[r2SCAN] La3RuIr2In3 (P-62m), (10-10) surface (remark: on (10−10), nearest to Ir and La): final-state energy for CH₄ dissociation onto adjacent sites (r2SCAN) = -0.20 eV
[r²SCAN+D4] LiHTeO4 (Pc): volume per atom = 10.7 Å3/atom
[r2SCAN] tetragonal Ca₂Pd₂Sb (P4/mbm): volume per atom = 22.5 Å3/atom
[r2SCAN] cubic NaCd₃O₄ (Pm3̄m): crystallographic density D_x = 7.05 g/cc, energy relative to the most stable decomposition products = 63 meV atom⁻¹, cohesive energy = 3.13 eV/atom, density of states at the Fermi level = 0.43 per eV per atom